[SOGGA] Sc2InGaN4 in Pm: E_form = -0.98 eV/atom
[PET-OMat-S (machine-learned potential)] LaCd2HgSi in I4mm: E_form = -0.33 eV/atom
[PET-MAD-S 1.6 (machine-learned potential)] ScHf2N3 in Immm: E_form = -2.08 eV/atom
[LDA] LaSc2Si3 in P4/mmm: E_form = -0.57 eV/atom
[MACE-MPA-0 (machine-learned potential)] Rb2MgCl4 in I4/mmm: E_form = -2.05 eV/atom
[PBEsol] Pd3Cu2AuIn6 in R-3: E_form = -0.24 eV/atom
[LAK] IrRh4Al5 in P4/m (remark: doubtful: it includes the strain energy of another functional's geometry): E_form = -1.12 eV/atom
[LDA] Ru2AgNi in P4mm (remark: doubtful: it includes the strain energy of another functional's geometry): E_form = 0.26 eV/atom
[PET-OMat-S (machine-learned potential)] Ag2Ga2S3Te in C2: E_form = -0.44 eV/atom
[MACE-MPA-0+D3(BJ) (machine-learned potential)] LiAlSi2O6 in C222: E_form = -2.99 eV/atom; vs measured: LiAlSi2O6 (α-spodumene, C2/c): formation enthalpy = -3053.5 kJ/mol (298.15 K)
[MS2] TiNbGeC in P-6m2: E_form = -0.75 eV/atom
[LDA] Ca2N2H in C2/c (remark: doubtful: it includes the strain energy of another functional's geometry): E_form = -0.93 eV/atom
[PBEsol+SOC] TaW2Nb2 in I4/mmm (remark: doubtful: it includes the strain energy of another functional's geometry): E_form = -0.04 eV/atom
[PBEsol] B4Al2PSb5 in P3m1: E_form = 0.24 eV/atom
[LDA] CsRbCaClI3 in Imm2: E_form = -2.03 eV/atom
[HSE06] Ti4O5 in I4/m: E_form = -2.78 eV/atom
[LDA] CaPdO3 in P6_322 (remark: doubtful: it includes the strain energy of another functional's geometry): E_form = -1.79 eV/atom
[optB88-vdW] TiFeB2 in Amm2 (remark: doubtful: it includes the strain energy of another functional's geometry): E_form = -0.65 eV/atom
[vdW-DF-cx] TaWMo2P4 in Pmm2 (remark: doubtful: it includes the strain energy of another functional's geometry): E_form = -0.69 eV/atom
[MACE-MPA-0 (machine-learned potential)] TaRuAl in Cmcm: E_form = -0.45 eV/atom
[r2SCAN+D3(BJ)] Ca4MgZnO6 in C2/m (remark: doubtful: it includes the strain energy of another functional's geometry): E_form = -2.90 eV/atom
[r2SCAN+D4] TePBr in P3m1: E_form = -0.14 eV/atom
[MACE-MPA-0 (machine-learned potential)] KMg4Sb3 in P4/mmm: E_form = -0.44 eV/atom
[rev-vdW-DF2] Mo2BSn in P63/mmc (remark: doubtful: it includes the strain energy of another functional's geometry): E_form = -0.12 eV/atom
[LDA] NiZnGa in Amm2: E_form = -0.30 eV/atom
[vdW-DF3-opt1] Ir2PtCuAl4 in C222: E_form = -0.79 eV/atom
[r2SCAN] CsRbK2Se2 in P4mm: E_form = -1.28 eV/atom
[HSE06] Y2ZnGa in Amm2: E_form = -0.55 eV/atom
[rev-vdW-DF2] Ge4C in R3m (remark: doubtful: it includes the strain energy of another functional's geometry): E_form = 0.50 eV/atom
[rev-vdW-DF2] KInSe2 in P-3m1: E_form = -0.88 eV/atom
[PET-OMat-S (machine-learned potential)] lithium indium disulfide (LiInS2) in P-4m2: E_form = -0.95 eV/atom
[PBEsol] Pb6SiO8 in F-43m: E_form = -1.47 eV/atom